First-principles data

At the DD-RSH-CAM level, an O(Sb) center in GaSb (remark: a charge may not be stable; this method missed its lab check) shows a lowest stable charge of -3 e. At the ωB97M-V//ωB97X-D3(BJ) level, the gas-phase dissociative ionization e⁻ + InMeBr2 → InMeBr + Br⁺ + 2 e⁻ (remark: not checked against measurements) shows a thermochemical threshold energy at 0 K of 15.09 eV.